At the r²SCAN level, an Ir_Ga center in cubic gallium phosphide shows an Ir–P nearest-neighbour bond length for charge -1 of 2.28 Å and a Δr(Ir) from the lattice site, q = -1 of 0.15 Å.
According to r²SCAN, an Ir_Al center in B3 aluminum phosphide (remark: this charge state isn't settled) has an Ir–P nearest-neighbour bond length for charge 0 of 2.30 Å, a Δr(Ir) from the lattice site, q = 0 of 0.19 Å, an Ir–P nearest-neighbour bond length for charge -1 of 2.34 Å and a Δr(Ir) from the lattice site, q = -1 of 0.01 Å.